Simulation summary

According to r2SCAN+rVV10, the (30-31) surface of SrPd5 [P6/mmm] has a specific surface energy of 1.63 J m-2.
At the r²SCAN level, a (011)-oriented Zn2BaSi2O7 surface [#63] shows a specific surface energy of 0.90 J m-2.
At the r²SCAN level, the (010) surface of BiNb2O6F [Imma] (remark: perhaps lowered by a distortion) shows a specific surface energy of 0.56 J m-2.
At the r²SCAN level, the (0001) surface of LiHg3 [P63/mmc] shows a specific surface energy of 0.42 J m-2.
According to r2SCAN+U, a (10-2)-oriented double perovskite UNiSr2O6 surface has a specific surface energy of 1.04 J m-2.
According to r²SCAN, a (102)-oriented CdBeSi2As4 surface [#82] has a specific surface energy of 0.76 J m-2.
According to r²SCAN, the (10-16) surface of YPd2In [P63/mmc] has a specific surface energy of 1.26 J m-2.
At the PBEsol level, the (001) surface of Y4Pd3Al16 [P4/mmm] shows a specific surface energy of 1.25 J m-2.
At the r²SCAN level, a (111)-oriented ZnTi3O surface [#221] shows a specific surface energy of 1.80 J m-2.
At the r²SCAN level, the (010) surface of FeGe3 [P-1] shows a specific surface energy of 0.57 J m-2.
According to r2SCAN+rVV10, a (103)-oriented Th3C2O surface [#71] has a specific surface energy of 1.33 J m-2.
According to r2SCAN+rVV10, a (102)-oriented magnesium indium telluride surface [#82] has a specific surface energy of 0.51 J m-2.
At the r²SCAN level, a (10-2)-oriented monoclinic WCdSr2O6 surface shows a specific surface energy of 1.14 J m-2.
At the r2SCAN+rVV10 level, a (111)-oriented GaIn2Na surface [#123] (remark: perhaps lowered by a distortion) shows a specific surface energy of 0.52 J m-2.
At the r2SCAN+rVV10 level, a (111)-oriented magnesium silicide surface [#225] shows a specific surface energy of 0.77 J m-2.
At the r²SCAN level, a (001)-oriented Ni4NaH8 surface [#119] (NSP calculation) (remark: perhaps lowered by a distortion) shows a specific surface energy of 0.54 J m-2.
At the r2SCAN+rVV10 level, the (11-22) surface of LaZnGeH [P3m1] (remark: may be polar) shows a specific surface energy of 1.36 J m-2.
At the r²SCAN level, a (110)-oriented Sn5Ca3 surface [#63] shows a specific surface energy of 0.51 J m-2.
At the r²SCAN level, a (110)-oriented Zn2AuBaGe surface [#107] shows a specific surface energy of 0.75 J m-2.
At the r²SCAN level, a (0001)-oriented VY3O6 surface [#148] shows a specific surface energy of 1.32 J m-2.
According to r²SCAN, a (0001)-oriented Nb3ZnS6 surface [#182] has a specific surface energy of 0.49 J m-2.
According to r²SCAN, the (10-11) surface of Sc6Mg3O [R-3m] has a specific surface energy of 0.97 J m-2.
According to r²SCAN, the (101) surface of Ag2CdSnTe4 [I-4] has a specific surface energy of 0.27 J m-2.
At the r²SCAN level, the (110) surface of In2Ge2O7 [Fd-3m] shows a specific surface energy of 1.31 J m-2.